Simulation summary

crystal & system & method & remark & result \\
\hline
the reaction Al(CH3)F* → Al(CH3)* + F* on Mo(111) & - & RPBE//rev-vdW-DF2 & this method puts whole depositions too far uphill & reaction energy (each species adsorbed separately) 0.23 eV \\
chlorinated monoclinic HfO$_{2}$($\bar{1}$11) surface at a Cl coverage of 9.2 nm⁻² & reaction Hf* + Cl* + CH3SH(g) → Hf(SCH3)* + HCl(g) at a top Hf atom (originally bonded to 4 O and 3 Cl), lateral cell area of 1.31 nm² & rev-vdW-DF2//r2SCAN+rVV10 & not checked against measurements; includes the strain of a crowded layer; may include a rearrangement of the surface & reaction energy of the ligand's uptake -0.22 eV \\